DFT results

LAK on r²SCAN geometries run on amorphous 2:1:2 indium-gallium-zinc oxide, In atom (neighbours O at 2.10, 2.10, 2.12 and 2.13 Å; nearest metal Zn at 2.77 Å; 2.32 Å from the defect) with the most spin in its sphere at an O vacancy holding one H (charge 0; as H on metal; the missing O was bonded to 2 In and 1 Zn; nearest metals Zn at 1.8 Å, In at 2.2 Å, In at 2.3 Å, Zn at 2.9 Å and Ga at 3.5 Å) (remark: a learned potential made the glass; it may ionize in a larger cell; this form is never the stable one in HSE06) finished: l = 0 component of the spin population in the atom's PAW augmentation sphere = 0.079 electrons, p-electron spin moment of the atom within its PAW sphere = 0.064 electrons, on-site d spin population (PAW sphere) = 0.012 electrons
B3LYP-D4/C-PCM run on first transition state in the aqueous cleavage of the Sn-O bond of Sn(OH)3-OIn(OH)2(H2O) (a cluster model of an oxide of In, Ga, Zn or Sn, such as IGZO or ITO) by H2O2 (keeping its O-O bond), 3 further explicit waters, etchant at 1 mol/L, a path on which the metal first binds the new group; at this point: Sn-O forms and H transfer finished: Sn–O(leaving group) distance = 2.075 Å, absolute value of the imaginary frequency = 83 1/cm, incipient Sn–O bond length = 3.163 Å, ∠(forming bond, bond to LG) = 78 degrees
r²SCAN+rVV10 run on (111) surface of silicon with one Br atop every top-layer Si atom, etch step (*Si)3SiBr + Cl(g) → Si-Cl-Si, with the radical bridging the two atoms whose bond has parted (Cl• breaking the Si-Si back bond), 1.15 nm² surface cell (remark: the saddle covers only a later part of the step) finished: silicon-chlorine distance in the transition-state geometry, for the bond that forms = 2.08 Å, Si···Si separation in the transition state, a bond that is broken = 2.65 Å, lower bound on the magnitude of the transition-state imaginary frequency = 426 1/cm
ωB97M-V//ωB97X-D3(BJ) run on gaseous LaCpH, name: (cyclopentadienyl)hydridolanthanum (remark: not checked against measurements) finished: electron affinity (adiabatic) = 0.56 eV